Within r2SCAN with semicore states, an O atom (bonded to 2 In and 1 Ga at 1.93 to 2.15 Å) in amorphous indium gallium zinc oxide with an atomic ratio of In:Ga:Zn = 4:1:1 (sample 1, generated by quenching, no defect introduced) (remark: such values missed their lab check; a learned potential made the glass) is found to have a quadrupole coupling C_Q of ¹⁷O of 2.97 MHz.

Within LAK on r2SCAN geometries, an O atom (bonded to 3 Ga at 1.82 to 1.97 Å) in amorphous Ga2O3 (sample 1, generated by quenching, no defect introduced) (remark: such values missed their lab check; a learned potential made the glass) is found to have a quadrupole coupling C_Q of ¹⁷O of 4.89 MHz.

Within LAK on r2SCAN geometries, an O atom (bonded to 2 In, 1 Ga and 1 Zn; 3.04 Å from the defect) at interstitial H (charge -1; as H on metal; nearest metals In at 1.8 Å, In at 2.3 Å, Ga at 3.2 Å, Zn at 3.5 Å and Ga at 3.5 Å) in amorphous InGaZnO4 of low density (5.53 g/cm³) (remark: such values missed their lab check; a learned potential made the glass; usually not the lowest form at this charge; the sign means little, as η is near 1) is found to have a quadrupole coupling C_Q of ¹⁷O of -2.18 MHz.

An O atom (bonded to 1 In, 2 Ga and 1 Zn at 1.91 to 2.24 Å) in amorphous indium gallium zinc oxide with an atomic ratio of In:Ga:Zn = 1:2:1 (sample 3, generated by quenching, no defect introduced) was studied in DFT-r2SCAN (remark: such values missed their lab check; a learned potential made the glass), where its quadrupole coupling C_Q of ¹⁷O equals -2.90 MHz and its field-gradient asymmetry η equals 0.48.

An O atom (bonded to 3 Ga; 2.56 Å from the defect) at an O vacancy (charge 0; the missing O was bonded to 3 Ga; nearest metals Ga at 1.4 Å, Ga at 1.5 Å, Ga at 2.3 Å, Ga at 2.7 Å and Ga at 3.4 Å) in amorphous In-Ga oxide (In:Ga = 1:5) was studied in DFT-r2SCAN (remark: such values missed their lab check; a learned potential made the glass; includes a lasting rearrangement of the glass), where its quadrupole coupling C_Q of ¹⁷O equals 5.17 MHz and its field-gradient asymmetry η equals 0.55.

An O atom (bonded to 1 In and 3 Zn at 1.99 to 2.20 Å) (the higher in coupling of 2 such) in amorphous In-Zn oxide (In:Zn = 1:2) (defect-free, quenched sample 1) was studied in DFT-r2SCAN (remark: such values missed their lab check; a learned potential made the glass; the sign means little, as η is near 1), where its quadrupole coupling C_Q of ¹⁷O equals 2.53 MHz and its field-gradient asymmetry η equals 0.96.

Within HSE06 on r2SCAN geometries, an O atom (bonded to 4 In; 2.64 Å from the defect) at interstitial H (charge -1; as H on metal; nearest metals In at 1.9 Å, In at 1.9 Å, In at 2.8 Å, In at 3.0 Å and In at 3.3 Å) in amorphous InGaO_x (In/Ga = 2/1) (remark: such values missed their lab check; a learned potential made the glass; usually not the lowest form at this charge; includes a lasting rearrangement of the glass) is found to have a quadrupole coupling C_Q of ¹⁷O of 2.60 MHz.

An O atom (of a hydroxyl; neighbours Zn at 1.94 Å (which has 4 O), Zn at 2.08 Å (4 O), Zn at 2.12 Å (4 O); H at 0.967 Å; 0.97 Å from the defect) at interstitial H (charge +1; as a hydroxyl; nearest metals Zn at 2.4 Å, Zn at 2.6 Å, Zn at 2.6 Å, Zn at 2.6 Å and Zn at 2.7 Å) in amorphous GaZnO_x (Ga/Zn = 1/5) was studied in DFT-r2SCAN (remark: such values missed their lab check; a learned potential made the glass), where its quadrupole coupling C_Q of ¹⁷O equals -6.40 MHz and its field-gradient asymmetry η equals 0.62.

Within DFT-r2SCAN, an O atom (bonded to 2 In, 1 Ga and 1 Zn; 3.24 Å from the defect) at an O vacancy holding two H (charge +2; as one H on metal and a hydroxyl; the missing O was bonded to 3 In; nearest metals In at 1.8 Å, In at 2.5 Å, In at 2.7 Å, Zn at 3.3 Å and In at 3.5 Å) in amorphous indium gallium zinc oxide with an atomic ratio of In:Ga:Zn = 3:1:1 (remark: such values missed their lab check; a learned potential made the glass; the sign means little, as η is near 1) is found to have a quadrupole coupling C_Q of ¹⁷O of 2.44 MHz and a field-gradient asymmetry η of 0.97.

Within DFT-r2SCAN, an O atom (bonded to 1 In and 2 Zn; to 1 In and 3 Zn without the defect; 1.45 Å from the defect) at interstitial H (charge +1; as a hydroxyl; nearest metals Zn at 2.3 Å, Zn at 2.4 Å, In at 2.6 Å, In at 2.6 Å and In at 2.8 Å) in amorphous In-Ga-Zn oxide (In:Ga:Zn = 3:1:2) (remark: such values missed their lab check; a learned potential made the glass) is found to have a quadrupole coupling C_Q of ¹⁷O of 3.09 MHz and a field-gradient asymmetry η of 0.12.

Within HSE06 on r2SCAN geometries, an O atom (bonded to 1 In and 3 Zn; 2.89 Å from the defect) at an O vacancy (charge +2; the missing O was bonded to 1 In, 1 Ga and 2 Zn; nearest metals In at 2.2 Å, Zn at 2.6 Å, Zn at 2.8 Å, Ga at 2.9 Å and Zn at 3.0 Å) in amorphous In-Ga-Zn oxide (In:Ga:Zn = 5:1:6) (remark: such values missed their lab check; a learned potential made the glass; the structure isn't a minimum in HSE06) is found to have a quadrupole coupling C_Q of ¹⁷O of -1.92 MHz.

Within r2SCAN with semicore states, an O atom (bonded to 3 In and 1 Zn at 1.99 to 2.34 Å) in amorphous indium gallium zinc oxide with an atomic ratio of In:Ga:Zn = 5:1:3 (sample 4, generated by quenching, no defect introduced) (remark: such values missed their lab check; a learned potential made the glass) is found to have a quadrupole coupling C_Q of ¹⁷O of -1.87 MHz.

An O atom (bonded to 2 In and 2 Zn; 3.54 Å from the defect) at interstitial H (charge +1; as a hydroxyl; nearest metals Zn at 2.5 Å, In at 2.6 Å, Ga at 2.6 Å, In at 3.3 Å and Ga at 3.4 Å) in amorphous indium gallium zinc oxide with an atomic ratio of In:Ga:Zn = 4:2:3 was studied in DFT-r2SCAN (remark: such values missed their lab check; a learned potential made the glass; includes a lasting rearrangement of the glass), where its quadrupole coupling C_Q of ¹⁷O equals 2.28 MHz and its field-gradient asymmetry η equals 0.09.

An O atom (bonded to 2 Ga and 1 Zn; 2.80 Å from the defect) at an O vacancy holding one H (charge +1; as H on metal; the missing O was bonded to 1 In and 3 Ga; nearest metals Ga at 1.6 Å, Ga at 2.3 Å, In at 2.4 Å, Ga at 2.5 Å and Ga at 3.1 Å) in amorphous In-Ga-Zn oxide (In:Ga:Zn = 1:3:2) was studied in LAK on r2SCAN geometries (remark: such values missed their lab check; a learned potential made the glass), where its quadrupole coupling C_Q of ¹⁷O equals 4.32 MHz.

Within LAK on r2SCAN geometries, an O atom (bonded to 3 Ga; 3.70 Å from the defect) at interstitial H (charge -1; as a hydroxyl; nearest metals Ga at 2.4 Å, In at 2.5 Å, In at 2.8 Å, Ga at 2.9 Å and Ga at 3.0 Å) in amorphous InGaO_x (In/Ga = 1/2) (remark: such values missed their lab check; a learned potential made the glass; it may ionize in a larger cell; metals trap two of the electrons, and in HSE06 such forms are almost never as stable as charge +1) is found to have a quadrupole coupling C_Q of ¹⁷O of 5.97 MHz.

Within DFT-r2SCAN, an O atom (bonded to 3 In and 1 Ga at 1.92 to 2.43 Å) in amorphous indium gallium zinc oxide with an atomic ratio of In:Ga:Zn = 10:1:1 (sample 2, generated by quenching, no defect introduced) (remark: such values missed their lab check; a learned potential made the glass) is found to have a quadrupole coupling C_Q of ¹⁷O of 2.30 MHz and a field-gradient asymmetry η of 0.09.

Within LAK on r2SCAN geometries, an O atom (bonded to 4 In at 2.11 to 2.35 Å) in amorphous In2O3 (sample 4, generated by quenching, no defect introduced) (remark: such values missed their lab check; a learned potential made the glass) is found to have a quadrupole coupling C_Q of ¹⁷O of 2.92 MHz.

An O atom (bonded to 3 In and 1 Ga; 3.97 Å from the defect) at interstitial H (charge -1; as a hydroxyl; nearest metals Ga at 2.5 Å, In at 2.7 Å, Ga at 2.8 Å, In at 3.1 Å and Ga at 3.3 Å) in amorphous In-Ga oxide (In:Ga = 1:1) was studied in HSE06 on r2SCAN geometries (remark: such values missed their lab check; a learned potential made the glass; it may ionize in a larger cell; metals trap two of the electrons, and in HSE06 such forms are almost never as stable as charge +1; includes a lasting rearrangement of the glass; the sign means little, as η is near 1), where its quadrupole coupling C_Q of ¹⁷O equals -3.13 MHz.

Within HSE06 on r2SCAN geometries, an O atom (bonded to 1 Ga and 2 Zn; 3.06 Å from the defect) at interstitial H (charge -1; as H on metal; nearest metals Zn at 1.7 Å, Zn at 1.7 Å, In at 2.5 Å, Ga at 3.0 Å and Zn at 3.2 Å) in amorphous indium gallium zinc oxide with an atomic ratio of In:Ga:Zn = 2:1:1 (remark: such values missed their lab check; a learned potential made the glass; usually not the lowest form at this charge) is found to have a quadrupole coupling C_Q of ¹⁷O of 4.26 MHz.

Within LAK on r2SCAN geometries, an O atom (bonded to 1 In and 3 Zn; 3.04 Å from the defect) at an O vacancy holding one H (charge -1; as H on metal; the missing O was bonded to 4 Zn; nearest metals Zn at 1.1 Å, Zn at 1.6 Å, Zn at 2.2 Å, Zn at 3.2 Å and Zn at 3.3 Å) in amorphous In-Ga-Zn oxide (In:Ga:Zn = 1:1:4) (remark: such values missed their lab check; a learned potential made the glass; metals trap two of the electrons, and in HSE06 such forms are almost never as stable as charge +1; includes a lasting rearrangement of the glass) is found to have a quadrupole coupling C_Q of ¹⁷O of 2.57 MHz.

Within r2SCAN with semicore states, an O atom (bonded to 3 In and 1 Zn at 2.08 to 2.20 Å) in amorphous In-Zn oxide (In:Zn = 5:1) (defect-free, quenched sample 2) (remark: such values missed their lab check; a learned potential made the glass) is found to have a quadrupole coupling C_Q of ¹⁷O of 5.14 MHz.

An O atom (bonded to 2 Ga and 1 Zn at 1.84 to 2.02 Å) in amorphous GaZnO_x (Ga/Zn = 1/1) (sample 1, generated by quenching, no defect introduced) was studied in r2SCAN with semicore states (remark: such values missed their lab check; a learned potential made the glass), where its quadrupole coupling C_Q of ¹⁷O equals 4.65 MHz.

Within r2SCAN with semicore states, an O atom (bonded to 3 In and 1 Zn at 2.00 to 2.23 Å) in amorphous indium gallium zinc oxide with an atomic ratio of In:Ga:Zn = 2:3:1 (sample 1, generated by quenching, no defect introduced) (remark: such values missed their lab check; a learned potential made the glass) is found to have a quadrupole coupling C_Q of ¹⁷O of 2.46 MHz.

Within HSE06 on r2SCAN geometries, an O atom (bonded to 2 Ga; 3.23 Å from the defect) at an O vacancy holding one H (charge +1; as H on metal; the missing O was bonded to 3 Ga; nearest metals Ga at 1.7 Å, Ga at 1.8 Å, Ga at 2.2 Å, Ga at 3.5 Å and Ga at 3.5 Å) in amorphous GaZnO_x (Ga/Zn = 5/1) (remark: such values missed their lab check; a learned potential made the glass) is found to have a quadrupole coupling C_Q of ¹⁷O of -5.48 MHz.